Computed values

DFT-PBEsol gives KLiCdS2 (space group C2/m, monoclinic) a polycrystalline shear wave velocity of 1.657 km s⁻¹ and a Debye temperature (elastic) of 192.5 K. DFT-PBEsol gives MnPt3Ni12 (space group P4/mmm, tetragonal) a polycrystalline shear wave velocity of 2.883 km s⁻¹ and a Debye temperature (elastic) of 425.4 K. PET-OMat-S (machine-learned potential) predicts that CaMg2CdTe3Se (space group Cmcm, orthorhombic) has a polycrystalline shear wave velocity of 2.248 km s⁻¹ and a Debye temperature (elastic) of 246.4 K. DFT-PBEsol gives Cs2IrF6 (space group P-3m1) a polycrystalline shear wave velocity of 1.276 km s⁻¹ and a Debye temperature (elastic) of 160.7 K. MACE-MPA-0 (machine-learned potential) gives Mg2CuInSe4 (space group P1) (P1 order with 54% unlike pairs) a polycrystalline shear wave velocity of 1.925 km s⁻¹ and a Debye temperature (elastic) of 216.5 K. SevenNet-l3i5 (machine-learned potential) predicts that BaIrAlO6 (space group P-31m, trigonal) has a polycrystalline shear wave velocity of 2.281 km s⁻¹ and a Debye temperature (elastic) of 309.9 K. DFT-PBEsol gives TlAgCdS2 (space group P2/c, monoclinic) a polycrystalline shear wave velocity of 1.115 km s⁻¹ and a Debye temperature (elastic) of 128.3 K. DFT-PBEsol gives MoFeGaC (space group P-3m1) a polycrystalline shear wave velocity of 3.297 km s⁻¹ and a Debye temperature (elastic) of 483.8 K. MACE-MPA-0 (machine-learned potential) predicts that Y3Cu3AlIn2 (space group Ama2) has a polycrystalline shear wave velocity of 2.492 km s⁻¹ and a Debye temperature (elastic) of 301.2 K. DFT-PBEsol predicts that CaGdSeS (space group P4mm) (remark: not the ground state) has a polycrystalline shear wave velocity of 2.869 km s⁻¹ and a Debye temperature (elastic) of 333.0 K. DFT-PBEsol predicts that Rb2LaInO4 (space group P2/m, monoclinic) (keeping the Rb2LaYO4 lattice) has a polycrystalline shear wave velocity of 2.432 km s⁻¹ and a Debye temperature (elastic) of 308.1 K. PET-OMat-S (machine-learned potential) gives ordered Hf0.5Ti0.5Pd2 (space group Pmma, orthorhombic) (remark: doubtful: it relaxed to a cell whose proportions differ from the given one's by over 8%) a polycrystalline shear wave velocity of 1.845 km s⁻¹ and a Debye temperature (elastic) of 244.5 K. DFT-PBEsol gives MnB (space group I41/amd, tetragonal) a polycrystalline shear wave velocity of 5.157 km s⁻¹ and a Debye temperature (elastic) of 849.2 K. Experiment gives MnB (Pnma) a Debye temperature of 356 K (calorimetric, low-temperature specific heat). DFT-PBEsol gives EuLi4P3 (space group P4/mmm, tetragonal) a polycrystalline shear wave velocity of 3.346 km s⁻¹ and a Debye temperature (elastic) of 431.8 K. DFT (r2SCAN) predicts that ZrCr2AlC2 (space group P63/mmc, hexagonal) has a polycrystalline shear wave velocity of 4.336 km s⁻¹ and a Debye temperature (elastic) of 615.5 K. DFT (r2SCAN) predicts that AlO (space group Imm2, orthorhombic) has a polycrystalline shear wave velocity of 4.415 km s⁻¹ and a Debye temperature (elastic) of 602.8 K. DFT (r2SCAN) predicts that CrPt2Ag (space group P4/mmm, tetragonal) has a polycrystalline shear wave velocity of 2.226 km s⁻¹ and a Debye temperature (elastic) of 299.4 K. PET-OMat-S (machine-learned potential) gives Sc6CuTeSe (space group P-62m, hexagonal) a polycrystalline shear wave velocity of 2.799 km s⁻¹ and a Debye temperature (elastic) of 336.3 K. PET-OMAD-S (machine-learned potential) gives CdGePAs (space group P1) a polycrystalline shear wave velocity of 2.420 km s⁻¹ and a Debye temperature (elastic) of 281.0 K. HISS gives VCu3 (space group P63/mmc, hexagonal) (remark: not the ground state) a polycrystalline shear wave velocity of 2.469 km s⁻¹ and a Debye temperature (elastic) of 346.6 K. MACE-MPA-0 (machine-learned potential) gives TaCoGe (space group P-43m, cubic) a polycrystalline shear wave velocity of 2.246 km s⁻¹ and a Debye temperature (elastic) of 297.2 K. PET-OMat-S (machine-learned potential) gives Cu2ZnSiS3Te (space group Amm2, orthorhombic) (Cm-ordered, unlike-pair fraction 42%) a polycrystalline shear wave velocity of 2.575 km s⁻¹ and a Debye temperature (elastic) of 314.3 K. DFT-PBEsol gives GaCoF6 (space group R-3, rhombohedral) a polycrystalline shear wave velocity of 3.049 km s⁻¹ and a Debye temperature (elastic) of 434.3 K. DFT-PBEsol gives Mn2Co4AlSn (space group R-3m) (on the lattice of Mn2Co4AlGe) a polycrystalline shear wave velocity of 3.642 km s⁻¹ and a Debye temperature (elastic) of 541.8 K. DFT (r2SCAN) gives MgGa2S2Se2 (space group P1, triclinic) a polycrystalline shear wave velocity of 2.420 km s⁻¹ and a Debye temperature (elastic) of 278.2 K. DFT-PBEsol gives PdNi3 (space group I4/mmm, tetragonal) a polycrystalline shear wave velocity of 3.051 km s⁻¹ and a Debye temperature (elastic) of 449.7 K. DFT-PBEsol gives CsAlSe2 (space group C2/c, monoclinic) (keeping the CsGaSe2 lattice) a polycrystalline shear wave velocity of 1.377 km s⁻¹ and a Debye temperature (elastic) of 141.9 K. MACE-MPA-0 (machine-learned potential) gives K2Mg2SbBi (space group I-4m2, tetragonal) a polycrystalline shear wave velocity of 1.840 km s⁻¹ and a Debye temperature (elastic) of 188.4 K. PET-OMat-S (machine-learned potential) gives LiMnIrO6 (space group P-31c, trigonal) a polycrystalline shear wave velocity of 2.309 km s⁻¹ and a Debye temperature (elastic) of 341.9 K. DFT-PBEsol predicts that Mn2Ti3GaS8 (space group R-3m, rhombohedral) (remark: not the ground state) has a polycrystalline shear wave velocity of 2.869 km s⁻¹ and a Debye temperature (elastic) of 364.5 K. PET-MAD-S 1.6 (machine-learned potential) gives Mg4Pd2GaAl (space group P-62m) a polycrystalline shear wave velocity of 2.959 km s⁻¹ and a Debye temperature (elastic) of 375.5 K. DFT (r2SCAN) predicts that Hf3RhMn2Al3 (space group P-62m, hexagonal) has a polycrystalline shear wave velocity of 2.191 km s⁻¹ and a Debye temperature (elastic) of 285.9 K.